Simulation summary

When the (110) facet of GaRhLi<sub>2</sub> (space group F-43m) (6.3 Å thin film) is calculated with PBEsol, the workfunction is 3.75 eV. We ran PBEsol on bismuth antimonide (BiSb) (space group P2/c) and found that its unit cell dimension a is 4.550 angstrom, its lattice parameter b is 8.869 angstrom, its c is 7.675 angstrom, its ρ is 8.486 g cm⁻³, its average nearest-neighbor distance is 2.966 angstrom and its cell angle beta (conventional cell) is 123.3 °. In experiments on BiSb (R-3m), the density is 8.392 g/cm³ (284.15 K, specific gravity of Bi-Sb alloy).